Computed values

Compound & System & Theory & Remark & I$_{IR}$ per cell (E ⊥ surface) [km/mol] \\
\hline
α-cristobalite SiO$_{2}$(101) surface with 4.9 single silanol groups per nm² & band of the Si-O stretch of OH bonded to Si (mixed with the motion of the slab's own bonds; one mode per cell) at the reacting site after the step O-Hf(OMe)3* + H2S → O-Hf(OMe)2(SH)* + MeOH (earlier: Hf(OMe)4 monomer binds at O-H and loses OMe as MeOH), cell area 1.6 nm² & rev-vdW-DF2 & not checked against measurements; the product may have lower forms & 17 \\